{"compound": "bilayer of GaSe-type Ga2SSe (S-Ga-Ga-Se from the bottom) on SnS2 in AbC BaaB stacking", "system": "site order bottom to top, uppercase = anion, coherently strained layers", "method": "r2SCAN+rVV10", "remark": "not checked against measurements", "energy relative to AbC AccA stacking [meV per unit cell]": 2.34, "spacing of the atomic planes bounding the van der Waals gap [angstrom]": 3.122, "potential step (top vacuum minus bottom vacuum) [mV]": 220.4, "interlayer shear mode of rigid layers [cm-1]": 16.3, "interlayer breathing mode frequency in the rigid-layer approximation [cm-1]": 29.0, "bottom-to-top interlayer electron transfer Δn [×10¹² cm⁻²]": -0.29}